First-principles data

[PBEsol0] Pb3HfTi2O9 in Cmmm, at 12 GPa: theoretical Eg^dir = 3.945 eV